HISS predicts that ZrRu2Sn (space group #225) (+1% biaxial strain in (001), no Poisson relaxation) (remark: without LO-TO splitting) has a maximum zone-center phonon frequency (no LO-TO splitting) of 231 1/cm.

DFT-r2SCAN gives Zr3Co4Zn (space group #166) (remark: without LO-TO splitting) a maximum zone-center phonon frequency (no LO-TO splitting) of 231 1/cm.

r2SCAN+D3(BJ) predicts that AgHSe (space group Aem2) (remark: without LO-TO splitting) has a maximum zone-center phonon frequency (no LO-TO splitting) of 2354 1/cm.

DFT-PBEsol gives AuAg (space group #187) (remark: without LO-TO splitting) a maximum zone-center phonon frequency (no LO-TO splitting) of 145 1/cm.